Simulation summary

PdAg3Au3In5 (P3m1, no. 156) by PBEsol => density of states within about 0.4 eV of the Fermi level 0.397 states/eV per atom
MoSn3S4Se4 (P3m1, no. 156) by HSE06 => theoretical band gap 0.00 eV
C46H54Si2 (P-1, no. 2), at p = 2 GPa by mBEEF => theoretical smallest direct gap 1.408 eV
Ba2Au2Zn (C2/m, no. 12) by HSE03 => theoretical band gap 0.00 eV
C6H8O4 (P1, no. 1) by r2SCAN+D3(BJ) (remark: doubtful) => mean electron mass 2.57 electron masses
Ba3Bi2O7 (I4/mmm, no. 139), +3% equibiaxial strain in (001), other strain components zero by WC => theoretical band gap 0.00 eV
Rb2NaHoF6 (I4/m) by CAM-B3LYP => theoretical band gap 10.80 eV
Heusler MnCo2Si (Fm-3m, no. 225) by PBEsol => bulk modulus 245 GPa
BaCa3Ge4O12 (Pm, no. 6), (100) in-plane biaxial strain of -1.2% by PBEsol => energy relative to the unstrained cell 3.530 meV/atom, mean in-plane stress, positive in tension -4.146 GPa
BaSrIrMg (R3m, no. 160), (0001) in-plane biaxial strain of -1.2% by PBEsol => volume 35.1 Å³ per atom
ScGe3BiTe6 (R3m), at 6 GPa by v2-sregTM (remark: doubtful: the average over energy may be far from the value at the Fermi level itself, and can even change the other way) => density of states within about 0.4 eV of the Fermi level 0.272 states/eV per atom
layered perovskite Ca3Ti2O7, (001) in-plane biaxial strain of +0.75% by PET-OMAD-S (machine-learned potential) => energy relative to the unstrained cell 1.077 meV/atom, mean in-plane stress, positive in tension 1.913 GPa